According to DFT-HSE06, monoclinic Na2Ag2NpTe4 in C2/m, #12 has a calculated band gap of 0.6 eV. At the DFT-r2SCAN level, monoclinic HfMnAs in P2_1/m, #11 shows a calculated band gap of 0.0 eV. At the DFT-HSE06 level, AgHg3Cl8 in P-1 shows a calculated band gap of 1.6 eV. At the DFT-r2SCAN level, cubic Y3Ni6Al2 in Im-3m, #229 shows a calculated band gap of 0.0 eV. At the DFT-HSE06 level, RaNb2O6 in P21/c shows a calculated band gap of 4.1 eV. According to DFT-r2SCAN, tetragonal SmPd2Si2 in I4/mmm, #139 (remark: 4f levels left out) has a calculated band gap of 0.0 eV. At the r²SCAN+rVV10 level, monoclinic Ra4Pd in P2/m, #10 shows a calculated band gap of 0.0 eV. At the r²SCAN+rVV10 level, monoclinic KFeSeS in C2, #5 shows a calculated band gap of 1.1 eV. According to DFT-r2SCAN, monoclinic Na2Cd2TeO6 in C2/m, #12 has a calculated band gap of 2.1 eV. At the GW (G0W0@r²SCAN) level, Ag2CuPO4 in P1 shows a calculated band gap of 1.5 eV. According to DFT-HSE06, rhombohedral NiCo3Cr8S16 in R3m, #160 has a calculated band gap of 1.7 eV. At the GW (G0W0@r²SCAN) level, orthorhombic LiBr·H2O in Cmcm, #63 shows a calculated band gap of 7.5 eV. According to DFT-r2SCAN, orthorhombic La2IrGe3 in Pmm2, #25 has a calculated band gap of 0.0 eV. According to DFT-r2SCAN, hexagonal Hf3Ir2AuAl3 in P-62m, #189 has a calculated band gap of 0.0 eV. According to DFT-r2SCAN, orthorhombic Sr2RhPdAl4 in Amm2, #38 has a calculated band gap of 0.0 eV. According to DFT-r2SCAN, hexagonal HfSb in P6_3/mmc, #194 has a calculated band gap of 0.0 eV.